| formula | space group | case | theory | remark | result |
|---|---|---|---|---|---|
| hydroxylated monoclinic HfO2(-111) with terminal and bridging OH densities of 2.3 and 2.3 nm⁻² respectively | - | band of the antisymmetric C-F stretch of CF bonded to C and two F (the higher in wavenumber of 2 such; one mode per cell) at the reacting site after the step OH* + CF3COOH → O2CCF3* + H2O, lateral cell size 1.3 nm² | r²SCAN+rVV10 | the product may have lower forms | bond length averaged over the stretching bonds 1.330 Å; longitudinal interatomic force constant (Cartesian IFC) of the bond 26.5 eV/Å²; relative weight of the specified vibration in the band 78 % |
| the aqueous cleavage of the Sn-O bond of SnF3-OSi(OH)3 (a cluster model of a silicate of Sn) by H2O2 (keeping its O-O bond) | - | 3 further explicit waters, etchant at 1 mol/L, a path on which the metal first binds the new group | r²SCAN-D4/SMD//B3LYP-D4 | this method missed its lab check; includes the metal's uptake of water; the metal may hold too few waters; forms with a further bridge, which can be much lower, were left out | ΔG of the reactant complex vs. separated reactants (25 °C) -120.2 kJ mol⁻¹; ΔG_TS1 relative to the sum of the isolated reactants (Sn–O bond making, T = 25 °C) -76.4 kJ mol⁻¹; free energy of intermediate 1 (bond not yet cleaved, new ligand other than water bound to the metal) at 25 °C with respect to the separated reactants -116.1 kJ mol⁻¹; ΔG(separated reactants → TS2) at 25 °C with 2 H transfers in TS2 -106.9 kJ mol⁻¹; ΔG(IM2) relative to isolated reactants (bond unbroken, new metal-bound group other than H₂O, T = 25 °C) -111.7 kJ mol⁻¹; Gibbs free energy of TS3 (Sn-O bond cleavage) relative to the separated reactants at 25 °C -62.8 kJ mol⁻¹ |
| (110) face of GaAs with no preadsorbed species | - | etch step *GaF + F2(g) → *GaF-F + F (on 1 As), where F is shared with Ga (F2 splitting its F-F bond; once the site has reacted with 1 F2), periodic slab with a lateral area of 1.35 nm² | r²SCAN+rVV10 | the molecule first splits at other atoms; the saddle covers only a later part of the step | Ga-F distance at the transition state (a bond that the reaction forms) 2.40 Å; scissile F–F bond length in the transition-state geometry 2.75 Å |
| fluorinated wurtzite ZnO(10-10), with 11.9 F per nm² | - | surface Zn atom (bonded to 2 O and 2 F, and to F of the adsorbate; 2.7 Å below the adsorbate-free surface's top heavy atom) beside reacted HF (split into F (on Zn) and H (on O)), coverage 0.75 per nm² | r²SCAN ΔSCF on r²SCAN+rVV10 geometries | its lab check passed, but had no case like this; the surface is metastable, as it has a lower form; other products may be lower | Zn 2p3/2 CLS relative to the substrate component 0.84 eV; Zn 2p3/2 BE shift from the substrate line (initial-state part only) 0.16 eV; Zn 2p3/2 XPS shift due to final-state effects, measured from the substrate's own peak 0.68 eV |
| O vacancy with added 2 H near the interface of SiO2 on Si(001) (model 3) | - | within non-crystalline SiO2, 0.4 Å from interface no. 1 | DFT-HSE06 | one site in one model; not checked against measurements | binding energy (positive if bound) relative to 2 separate atoms of interstitial H 5.4 Å into the amorphous SiO2 (Fermi level at the VBM of Si) 1.41 eV; binding energy (positive if bound) relative to 2 separate atoms of interstitial H 5.4 Å into the amorphous SiO2 (Fermi level at mid-gap of Si) 2.53 eV; binding energy (positive if bound) relative to 2 separate atoms of interstitial H 5.4 Å into the amorphous SiO2 (Fermi level at the CBM of Si) 3.64 eV |
| W_Hf near the amorphous HfO2/WSe2 monolayer heterointerface | - | site in the amorphous HfO2 film, 2.7 Å off interface 1, CN = 7 (O) | HSE06+D3(BJ) | one site in one model; one charge is only metastable; the glass itself may hold the carrier; includes a wider rearrangement of the stack; not converged with the cell's size; this method missed its lab check | (-1/-2) charge transition level above the VBM of amorphous HfO2 4.51 eV; (-1/-2) charge transition level below the CBM of amorphous HfO2 1.04 eV |
| Nb(110) surface carrying 6.5 adsorbed oxygen atoms per nm², with no termination before adsorption | - | removal of one surface atom as NbO2(g), lateral cell area of 0.92 nm² | r²SCAN+rVV10 | not checked against measurements; an upper bound | energy cost of removal at the easiest site found, with any ligands abstracted from the surface 9.33 eV |
| amorphous In-Zn oxide (In:Zn = 1:3) | - | hydroxyl's H at interstitial H (charge -1; with two electrons trapped on metals) | DFT-r2SCAN | such values missed their lab check, which had only other elements; a learned potential made the glass; most sites may ionize in a larger cell; most sites include a lasting rearrangement of the glass; most sites are probably less stable than at charge +1 | mean magnitude of the ²H quadrupolar coupling constant C_Q over 29 sites 0.231 MHz; smallest absolute ²H quadrupole coupling constant C_Q among 29 sites 0.093 MHz; max abs(C_Q) for ²H over 29 sites 0.301 MHz; SD (1σ) of abs(C_Q) for ²H over 29 sites 0.053 MHz; site-averaged ²H NMR quadrupolar coupling magnitude C_Q (3 sites whose oxygen is bonded to 2 indium and 1 zinc neighbours) 0.205 MHz; site-averaged ²H NMR quadrupolar coupling magnitude C_Q (14 sites whose oxygen is bonded to 1 indium and 2 zinc neighbours) 0.224 MHz |
| product complex of the gas-phase abstraction V(N(CH3)2)4 + OH → V(CH3NCH2)(N(CH3)2)3 + H2O | - | 2S+1 = 3 | PBE0-D3(BJ)//ωB97X-D3(BJ) | not checked against measurements | relative enthalpy ΔH at 298 K (isolated reactants taken as zero) -171.3 kJ mol⁻¹ |
| M-phase (P21/c) ZrO2 (001) film with 6 layers of metal ions and vacuum on both sides | - | 2×1 cell, bare, 2 Dy_Zr + 1 V_O per 54 Å² cell, dopants in the second cation layer | r²SCAN on r²SCAN+rVV10 geometries | the same calculation in r2SCAN+rVV10 missed its lab check; includes a lasting rearrangement of the host; includes the doped film's leaving its phase with the dopants in the middle | E_seg of Dy from mid-film, negative = favorable -0.260 eV per Dy |
| wurtzite GaN | P63mc | P on N's site next to interstitial N, charge 0, spin 1/2, about Cs symmetry, nucleus: N with 1 P at 1.61 Å and 3 Ga at 1.89 to 2.18 Å, part of the defect, 1.61 Å from the atom with the most spin | DD-PBE0 on HSE06 geometries | - | isotropic hyperfine parameter A_iso of ¹⁴N 5.43 MHz; ¹⁴N dipolar HFCC A_dip (A∥ = A_iso + 2A_dip) 8.70 MHz; ¹⁴N quadrupole coupling constant e²qQ/h -2.68 MHz; integrated spin magnetization in the atom's Voronoi volume 0.141 electrons |
| MgZnSe2 | P-4m2 | rhodium incorporated on the magnesium sublattice, alloy with ordered site occupancies | r²SCAN+rVV10 with HSE06 band edges | - | 0–0 transition energy for electron capture starting from charge state +1 2.15 eV; lattice relaxation energy for electron capture by the +1 charge state 0.34 eV; ⟨ħω⟩ (e⁻ capture, initial q = +1) 24 meV; S (Huang–Rhys, lower bound) for e⁻ capture at q = +1 14.2; classical CC-diagram barrier to nonradiative electron trapping by a defect of charge +1 2.43 eV; emission linewidth at 300 K for electron capture by the +1 charge state 0.32 eV |
| tungsten on the gallium site near the interface of a-HfO2 on a-InGa3Zn2O8 | - | site in the amorphous InGa3Zn2O8 film, 0.9 Å off interface 2, CN = 4 (O) | DFT-HSE06 | one site in one model; one charge is only metastable; the glass itself may hold the carrier | energy of the vertical 0 → +1 charge transition level measured from the valence band edge of amorphous InGa3Zn2O8 2.12 eV; E_relax after vertical transition (0 → +1) 1.14 eV; ΔQ between the relaxed geometries of charge states +1 and 0 3.6 amu^½ Å |
| unfunctionalized NiAl(110) | - | ordered monolayer of the phosphonic acid C4H11O3P (R-PO(OH)2 → RPO3* + H2, R = butyl) | r²SCAN+rVV10 on rev-vdW-DF2 geometries | this kind of calculation missed its lab check; at one density or more, the molecules pull a cation off the surface, and may etch it | more stable of the coverages 3.46 and 4.33 by energy per molecule 3.46 molecules/nm² |
| non-crystalline Ga-Zn oxide of metal composition Ga:Zn = 1:1 | - | Zn atom (bonded to 4 O; 2.52 Å from the defect) at interstitial H (charge -1; as a hydroxyl; nearest metals Zn at 2.5 Å, Ga at 2.6 Å, Ga at 2.6 Å, Zn at 2.7 Å and Zn at 2.9 Å) | DFT-r2SCAN | not checked against measurements; a learned potential made the glass; metals trap two of the electrons; without the cell's charged background, about 0.2 eV higher per unit of positive charge; with the core hole its sign may differ | initial-state Zn 1s core-level binding energy shift relative to the Zn average in the defect-free film 0.42 eV; defect-induced initial-state shift in the Zn 1s binding energy of the same atom 0.12 eV |
| non-crystalline In-Ga oxide of metal composition In:Ga = 1:2 | - | O atom (neighbours Ga at 1.86 Å (which has 4 O), Ga at 1.97 Å (4 O), Ga at 2.07 Å (5 O); 1.7 Å from the defect) at an O vacancy holding one H (charge 0; as H on metal; the missing O was bonded to 4 Ga; nearest metals Ga at 1.7 Å, Ga at 2.0 Å, Ga at 2.1 Å, Ga at 2.1 Å and Ga at 3.3 Å) | DFT-r2SCAN | not checked against measurements; a learned potential made the glass; this form is never the stable one in HSE06 | oxygen-17 isotropic hyperfine coupling (HFC) -77.0 MHz; principal value of A(¹⁷O) with the smallest magnitude -61.0 MHz; intermediate-magnitude principal component of the oxygen-17 hyperfine interaction -61.0 MHz; principal value of A(¹⁷O) with the largest magnitude -110 MHz |